First-principles data

Calculations on AlVW2O8 (space group P2/c) with r2SCAN+U yield a crystal density of 7.63 g/cm³ and an energy above the convex hull of competing phases of 38 meV per atom.
Calculations on MnSeO$_{3}$ (space group Pnma) with r2SCAN+rVV10 yield a magnetic moment of 0.00 Bohr magnetons per atom.
Calculations on MnFeCo$_{2}$ (space group P4/mmm) with OFR2 yield a crystal density of 8.43 g/cm³ and a total density of states (TDOS) at E$_{F}$ of 0.35 per eV per atom.
With r2SCAN, we obtain for a (103)-oriented Fe$_{4}$Co surface (space group I4/mmm) a vacuum work function of 4.36 eV.
Calculations on Sc4AlN3 (space group P63/mmc) with r2SCAN yield a formation energy per atom of -1.73 eV atom⁻¹.
With r2SCAN+rVV10, we obtain for Ba$_{2}$GaHP$_{4}$O$_{14}$ (space group P$\bar{1}$) a bulk elastic modulus of 71 GPa.
With r2SCAN, we obtain for a (13$\bar{3}$)-oriented monoclinic Cu$_{2}$SiS$_{3}$ surface (remark: may be polar) an E$_{surf}$ of 0.50 J/m2.
With r2SCAN, at 0 K, by one route, we obtain for Mg$_{2}$Zr$_{5}$O$_{12}$ (space group P$\bar{1}$) a spontaneous polarization P$_{s}$ of 0 μC/cm2.